First-principles data

Crystal & Symmetry & Method & Formation energy from the elements [eV/atom] \\
\hline
TbCd$_{2}$ & No. 191 & r²SCAN & -0.39 \\
BaSrFe$_{2}$O$_{5}$ & No. 23 & r2SCAN+rVV10 & -2.34 \\
Bi$_{2}$CoMnO$_{6}$ & No. 146 & r²SCAN & -1.48 \\
YZrF$_{7}$ & No. 11 & r²SCAN & -4.22 \\